Calculated properties

Task: estimate the HSE result for a zirconium-on-hafnium substitution adjacent to an oxygen vacancy in ferroelectric orthorhombic hafnium dioxide (charge +1, spin 1/2, on the O site with 3 Hf at a mean 2.10 Å, about C1 symmetry, nucleus: Hf with 7 O at 2.04 to 2.26 Å, 6.43 Å from the atom with the most spin) (remark: the electron may be partly the host's own; the isotropic part lacks core polarization).
Answer: principal ¹⁷⁷Hf hyperfine value (smallest in size) 14.4 MHz, principal ¹⁷⁷Hf hyperfine value (middle in size) 14.9 MHz and principal ¹⁷⁷Hf hyperfine value (largest in size) 16.3 MHz

Task: estimate the HSE result for a scandium-on-hafnium substitution adjacent to a scandium-on-hafnium substitution in ordered Hf0.5Zr0.5O2 (space group Pc) (polar orthorhombic phase, Hf and Zr in alternate (001) planes, charge -1, spin 1/2, about C1 symmetry, nucleus: Hf with 7 O at 2.03 to 2.28 Å, 4.67 Å from the atom with the most spin) (remark: this charge is never the stable one; the isotropic part lacks core polarization).
Answer: principal ¹⁷⁷Hf hyperfine value (smallest in size) 3.49 MHz, principal ¹⁷⁷Hf hyperfine value (middle in size) 3.54 MHz and principal ¹⁷⁷Hf hyperfine value (largest in size) 6.65 MHz